DFT results

When the band of the antisymmetric Hf-Cl stretch of Cl bonded to Hf (one mode per cell) at the reacting site after the step N-H* + HfCl4 → N-HfCl3* + HCl on (101)-oriented alpha-cristobalite SiO2 with 4.9 surface NH2 sites per nm² (1.6 nm² cell) is calculated with DFT-PBEsol (remark: one of several forms of this termination; the product may have lower forms), the ⟨d⟩ of the stretching bonds is 2.405 Å.
We ran r2SCAN+rVV10 on the band of the Si-Si stretch of SiH2 bonded to two Si (mixed with the motion of the slab's own bonds; the lower in wavenumber of 2 such; one mode per cell) at the reacting site after the step SiH2(g) → SiH2* (at the two atoms of one dimer (bare Si and bare Si)) on clean (2 × 1) Si(001) surface (2.4 nm² cell) (remark: the product may have lower forms) and found that its ⟨d⟩ of the stretching bonds is 2.322 Å and its interatomic force constant along the bond axis, from the Cartesian Hessian is 8.8 eV/Å².